Calculated properties

| formula | symmetry | system | functional | remark | result |
|---|---|---|---|---|---|
| SiO2 | I41/amd | at 8 GPa | non-SCC DFTB (tight binding) | doubtful: it includes the strain energy of another functional's geometry | relative enthalpy ΔH vs. the Ibam polymorph -475.7 meV per atom |
| Sc5GaN6 | P2/m | - | TPSS | - | calculated min. direct gap 0.304 eV |